First-principles data

Crystal	Space group	System	Method	Result
tetragonal ordered Hf₀.₈Zr₀.₂N (100)	I4/m	outermost layer HfN, subsurface HfN and ZrN	r²SCAN	outward displacement of the outermost N atoms relative to the slab centre 0.01 Å; outward displacement of the outermost Hf atoms relative to the slab centre -0.13 Å
brannerite-type ZnV₂O₆ (100)	C2/m	outermost layer half a layer of Zn, subsurface O	r²SCAN	outward displacement of the outermost Zn atoms relative to the slab centre -0.78 Å
monoclinic MnFeB₂ (012)	P2₁/m	outermost layer 2 B, subsurface MnFe	r²SCAN	outward displacement of the outermost B atoms relative to the slab centre -0.04 Å
rhombohedral Sc₄AgGaAl₂ (101̄1)	R3̄m	outermost layer half a layer of Ag, subsurface Sc	r²SCAN	outward displacement of the outermost Ag atoms relative to the slab centre -0.20 Å
orthorhombic Sm₃Ir (010)	Pnma	outermost layer Sm, subsurface SmIr	r²SCAN	outward displacement of the outermost Sm atoms relative to the slab centre -0.17 Å
Y2Ge3	Immm	(010) surface, ending in Ge over Y2Ge	r²SCAN	outward displacement of the outermost Ge atoms relative to the slab centre -0.05 Å
orthorhombic ThReB₄ (110)	Cmmm	outermost layer 2 B, subsurface Th	r²SCAN	outward displacement of the outermost B atoms relative to the slab centre -0.13 Å
Heusler Co₂TiAl (111)	Fm3̄m	outermost layer half a layer of Ti, subsurface Co	r²SCAN	outward displacement of the outermost Ti atoms relative to the slab centre -0.15 Å
BaAu2Al	Pnma	(100) surface, ending in Au over Au and Ba	r²SCAN	outward displacement of the outermost Au atoms relative to the slab centre -0.21 Å
Hg5Se4S	R3m	(11-20) surface, ending in Hg5Se4S over Hg5Se4S	r²SCAN+rVV10	outward displacement of the outermost Se atoms relative to the slab centre 0.26 Å; outward displacement of the outermost S atoms relative to the slab centre -0.02 Å
monoclinic ordered SnTe₀.₂Se₀.₈ (312̄)	C2/m	outermost layer Sn₅TeSe₄, subsurface Sn₅TeSe₄	r²SCAN+rVV10	outward displacement of the outermost Sn atoms relative to the slab centre -0.19 Å; outward displacement of the outermost Se atoms relative to the slab centre -0.21 Å; outward displacement of the outermost Te atoms relative to the slab centre -0.04 Å
orthorhombic CaAu₄Si₂ (001)	Cmmm	outermost layer half a layer of CaAu₂, subsurface Au₂Si₂	r²SCAN	outward displacement of the outermost Ca atoms relative to the slab centre -0.26 Å